DFT results

1. Pt [Fm-3m], Pt vacancy at the top of the slip by 1/6[11-2] on (111): PBEsol on r2SCAN geometries (remark: not checked against measurements) E_seg at the site nearest the fault plane, negative for binding 0.103 eV, E_seg at the most stable site near the fault, negative for binding -0.038 eV